First-principles data

r²SCAN gives cubic CoKRb$_2$H$_6$ (space group #225) an a of 8.360 Å.
TM gives the rhombohedral Ba$_4$N$_2$HBr(11$\bar{2}$0) surface (space group #166) (film 6.0 angstroms in thickness) an E$_{vac}$ − E$_{VBM}$ of 2.33 eV.
PET-MAD-S 1.6 (machine-learned potential) predicts that monoclinic ordered In$_{0.8}$Al$_{0.2}$N (space group #8) has a formation energy from the elements of -0.38 eV/atom.
r2SCAN+rVV10 gives P substituting for Se (next to 1 Mo and 2 Ti) in orthorhombic NbMo$_2$TiSe$_8$ (space group #25) (on 1 of 16 sublattice sites) an a of 3.417 Å, a unit-cell parameter b of 12.76 Å, a unit cell dimension c of 5.949 Å, a ⟨d$_{NN}$⟩ (dopant site, 3-fold coordination) of 2.375 Å and a relative variation of the volume per atom of 1.227 %.
GGA-PBEsol predicts that the (010) surface of BaRh2Si2 (space group P21/c) (10.0 Å film) has a surface energy per unit area of 1.40 J/m^2.
GGA-PBEsol gives Ag substituting for Zn in monoclinic Zn$_2$Ba$_3$P$_4$ (space group #12) (on 1 of 8 sublattice sites) a substitution energy of 0.60 eV.
r2SCAN+SOC predicts that the monoclinic ZnLa$_2$Si(010) surface (space group #11) (film 4.1 angstroms in thickness) has a density of states N(E) averaged over approximately E$_F$ ± 0.2 eV of 0.872 states/eV per atom.
MACE-MPA-0 (machine-learned potential) predicts that monoclinic Sn$_2$In$_2$O$_7$ (space group #12) has a V/N of 15.5 Å³ per atom.
LDA gives the tetragonal Zn$_2$IrMg(100) surface (space group #139) (film 7.6 angstroms in thickness) (remark: doubtful: it includes the strain energy of another functional's geometry) a surface energy per unit area of 2.08 J/m^2.
SCAN+rVV10 predicts that tetragonal Ag$_2$Pd$_9$Nb (space group #123) has a density of states N(E) averaged over approximately E$_F$ ± 0.4 eV of 0.781 states/eV per atom.
HSEsol gives a 2D form of orthorhombic YFBr$_2$ (space group #71) (1-layer) an E$_{vac}$ − E$_{VBM}$ of 8.30 eV.
vdW-DF predicts that the (001) surface of monoclinic FeAsO4 (space group P21/c) (11.0 Å film) (remark: not the ground state; doubtful: it includes the strain energy of another functional's geometry) has a surface energy per unit area of 0.72 J/m^2.
HSE06 gives a neutral Sn-on-Rh antisite in LaIrRhSnP (space group P4/nmm) (30-atom cell) a density of states N(E) averaged over approximately E$_F$ ± 0.4 eV of 0.323 states/eV per atom.
SevenNet-0 (machine-learned potential) gives orthorhombic Al$_2$ScYO$_6$ (space group #31) a formation energy from the elements of -3.31 eV/atom.
GGA-PBEsol gives neutral Cd on the S site (next to 1 Be) in rhombohedral Cd$_3$BeS$_2$Te$_2$ (space group #160) (relative to the pure elements, supercell of 32 atoms) an energy of formation of 3.94 eV.
MACE-MPA-0 (machine-learned potential) gives a neutral missing Sb atom in monoclinic AgRbCsSb (space group #11) (relative to the pure elements, supercell of 32 atoms) an energy of formation of 2.42 eV.
GGA-PBEsol gives a neutral Co vacancy (14-fold site) in TiIr2Co3Al2 (space group P-4m2) (32-atom cell) a density of states N(E) averaged over approximately E$_F$ ± 0.4 eV of 0.735 states/eV per atom, a spin polarization around the Fermi energy of -41.95 %, a total magnetic moment per cell of 12.74 μB and a largest local magnetic moment (spin contribution) of 1.557 μB.
PET-OMAD-S (machine-learned potential) gives Ga substituting for Al in rhombohedral AlPdMgBa (space group #160) (on 1 of 8 sublattice sites) a substitution energy of -0.26 eV.
BLYP predicts that a (100) film of BaPdGe3 (about 9 Å thick, with Pt for the outermost Pd) has a work function φ of 3.46 eV.
HSE06 predicts that a (100)-oriented film of AlZn$_2$CaSi (film thickness ca. 12 Å, Miller indices {100} in the underlying tetragonal lattice, Li substitution at the outermost Ca positions) has a calculated band gap of 0.00 eV.
PET-OMAD-S (machine-learned potential) gives orthorhombic Y$_2$GeSb (space group #63) a V/N of 25.3 Å³ per atom.
r2SCAN+rVV10 predicts that Sn substituting for Se (next to 1 Ti and 2 Zr) in monoclinic ordered Zr$_{0.5}$Ti$_{0.5}$Se$_2$ (space group #10) (on 1 of 16 sublattice sites) has an a of 6.299 Å, a unit-cell parameter b of 3.625 Å, a unit cell dimension c of 6.294 Å, a ⟨d$_{NN}$⟩ (dopant site, 3-fold coordination) of 2.918 Å and a relative variation of the volume per atom of 0.486 %.
GGA-PBEsol gives TiCrC (space group R3m) a density of states N(E) averaged over approximately E$_F$ ± 0.2 eV of 0.856 states/eV per atom, a mean Fermi speed of 2.344 10⁵ m/s, an elastic stiffness coefficient c$_{11}$ of 343.8 GPa, an elastic stiffness coefficient c$_{12}$ of 101.0 GPa, an elastic stiffness coefficient c$_{13}$ of 152.0 GPa and an elastic stiffness coefficient c$_{33}$ of 283.4 GPa.
HSE06 gives the (11-20) surface of Zr2W2C3 (space group R-3m) (6.3 Å film) (remark: doubtful: it includes the strain energy of another functional's geometry) a surface energy per unit area of 3.29 J/m^2.
HSE06 gives the hexagonal Ag$_3$Pd(10$\bar{1}$1) surface (space group #194) (film 10.1 angstroms in thickness) a density of states N(E) averaged over approximately E$_F$ ± 0.2 eV of 0.189 states/eV per atom.
PET-OMat-S (machine-learned potential) predicts that a neutral Bi vacancy in Li4SrBi2 (space group R-3m) (49-atom cell, from the pure elements) has an energy of formation of 2.79 eV.
vdW-DF2 predicts that the orthorhombic ZnO(001) surface (space group #61) (film 8.4 angstroms in thickness) (remark: doubtful: it includes the strain energy of another functional's geometry) has a surface energy per unit area of 1.22 J/m^2.
LDA predicts that rhombohedral Ga$_3$In$_2$AsSb$_4$ (space group #160) (remark: doubtful: it includes the strain energy of another functional's geometry) has a formation energy from the elements of -0.13 eV/atom.
GGA-PBEsol gives Ba8ZnGa2 (space group C2/m) a lowest Γ-point phonon frequency excluding acoustic modes (imaginary reported as negative) of 27.45 cm-1.
GGA-PBEsol predicts that a neutral Ge vacancy in SrRhIrGe2 (space group I-4m2) (25-atom cell, from the pure elements) has an energy of formation of 3.25 eV.
r2SCAN+rVV10 gives hexagonal Fe$_2$Si (space group #189) a net magnetization of 1.43 Bohr magnetons per atom.
r2SCAN+D3(BJ) gives In substituting for Hg (site 2 of 2) in orthorhombic HgCuSeBr (space group #51) (on 1 of 8 sublattice sites) a substitution energy of 0.18 eV.